Computed values

Ba₂BiInS₅ (barium bismuth indium sulfide) in #36 by r²SCAN+rVV10 -> bulk modulus 46 GPa
MnHg₄ intermetallic in #12 by r2SCAN meta-GGA -> theoretical band gap 0.00 eV
RbReO₄ (rubidium perrhenate) in #88 by optB86b-vdW -> strongest Raman line above 50 cm⁻¹ 966 cm⁻¹, highest vibration at Γ, without the longitudinal shift 967 cm⁻¹
Ca₄MnO₅ (calcium manganese oxide) in #12 by r²SCAN+U -> theoretical least direct gap 3.29 eV
Co₂CrCl₆ (cobalt chromium chloride) in #58 by r²SCAN+U+rVV10 -> largest atomic moment 3.43 μB, magnetisation 0.00 T, lead of parallel spins over the best other order -40 meV per magnetic atom
MnFeB₂ (manganese iron boride) in #26 by DFT (PBE) -> theoretical band gap 0.00 eV
KCrF₂ (potassium chromium fluoride) in #140 by r²SCAN+U -> volume 17.0 Å³ per atom
HgBi₂O₂Br₂ in #139 by r²SCAN+rVV10 -> density 8.32 g/cm³, cohesive energy 3.13 eV/atom